Simulation summary

## WFeIr$_{2}$ (space group I4/mmm, No. 139), (100) face, film thickness 3.8 Å
PET-OMat-S (machine-learned potential) results
γ$_{surf}$: 2.96 J/m²

## La$_{2}$Zn$_{2}$CdGa$_{2}$ (space group C2/m, No. 12)
DFT-HSE06 results
volume: 22.9 Å³ per atom

## MnIr$_{8}$ (space group I4/mmm, No. 139), nickel incorporated on the iridium sublattice (Ni$_{\mathrm{Ir}}$) (next to 10 Ir and 2 Mn), 1/24 substitution
DFT-PBEsol results
remark: doubtful
total magnetic moment per cell: 2.879 Bohr magnetons

## Sr$_{4}$Sb$_{2}$O (space group I4mm, No. 107), (100) face, film thickness 9.9 Å
SCAN+rVV10 results
remark: doubtful: it includes the strain energy of another functional's geometry
γ$_{surf}$: 0.83 J/m²